Simulation summary

With r2SCAN, we obtain for KCa(CO3)F (potassium calcium carbonate fluoride) (P-6m2) a static dielectric constant of 7.4.

With r2SCAN, we obtain for Na3SeF (Pm-3m) a static dielectric constant of 10.8.

With r2SCAN, we obtain for AuLaO2 (P63/mmc) a static dielectric constant of 12.8.

With r2SCAN, we obtain for NaBrO2 (sodium bromite) (P21/c) a static dielectric constant of 5.4.

Calculations on Ba(N3)2 (barium azide) (P21/m) with r2SCAN yield a static dielectric constant of 6.9. When it is measured, the static permittivity is 7.7.

Calculations on CaZnSe4C4N4 (P1) with r2SCAN yield a static dielectric constant of 5.4.

Calculations on TaMg2N3 (C2/m) with r2SCAN yield a static dielectric constant of 57.8.

With r2SCAN+rVV10, we obtain for Ti2O3(CNO)2 (Cm) a static dielectric constant of 22.5.